First-principles data

adsorbate-free Rh (111) facet, surface Rh atom (bonded to 9 Rh, and to O of the adsorbate; 0.1 Å above the adsorbate-free surface's top heavy atom; one of 4 alike) beside reacted RuO4 (split into O3Ru (on Rh) and O (on Rh)), surface concentration Γ = 1.01 nm⁻² by r²SCAN+rVV10 (remark: other products may be lower) -> shortest bond length Rh-Rh 2.63 Å, longest bond length Rh-Rh 2.82 Å, bond length Rh-O (to the adsorbate) 1.97 Å